LaTmO3 (Pnma) was studied in PBE, where its formation energy from the elements equals -3.51 eV per atom.